Calculated properties

compound, case, theory, remark, length of the shortest bond from chlorine to surface tungsten [Å], max. Cl-W bond length (adsorbate-substrate) [Å], z coordinate relative to the highest non-hydrogen atom of the slab without adsorbate [Å]
W(110) with one threefold-site O atom per two top-layer W atoms (2×1 periodicity), "Cl atom (bonded to 3 W of the surface) of reacted HfCl4 (split into Cl3Hf (on O and W) and Cl (on W)), at a coverage of 0.88/nm²", r2SCAN+rVV10, other products may be lower, 2.47, 2.68, 0.8